DFT results

Within r²SCAN, AcRu3Si2 (P6/mmm, #191) is found to have a net spin moment of 0.0 μ_B/atom.
RbAuCl3 (Pm-3m, #221) was studied in r2SCAN+rVV10, where its net spin moment equals 0.0 μ_B/atom.
Within r2SCAN+rVV10, La2NiIrSi6 (P4mm) is found to have a net spin moment of 0.0 μ_B/atom.
Li2TlLuO4 (I-4m2, #119) was studied in r²SCAN, where its net spin moment equals 0.0 μ_B/atom.
Y2O2(O2) (P-3m1) was studied in r2SCAN+rVV10, where its net spin moment equals 0.0 μ_B/atom.
KNaH2 (Fd-3m, #227) was studied in r2SCAN+rVV10, where its net spin moment equals 0.0 μ_B/atom.
SrSb2Te (P4/mmm, #123) was studied in GGA-PBEsol, where its net spin moment equals 0.0 μ_B/atom.
Re3SnSbAs5 (Cmce, #64) was studied in r2SCAN+rVV10, where its net spin moment equals 0.0 μ_B/atom.
Within GGA-PBEsol, Ti2SnB2 (P-6m2, #187) is found to have a net spin moment of 0.0 μ_B/atom.
Within r²SCAN, Y2ThC3 (P-3m1) (remark: the magnetic order is undecided) is found to have a net spin moment of 0.3 μ_B/atom.
Within r²SCAN, NaH2Se(SeH) (P2_1, #4) is found to have a net spin moment of 0.0 μ_B/atom.
Within r²SCAN, SrHg3Bi (I4mm) is found to have a net spin moment of 0.0 μ_B/atom.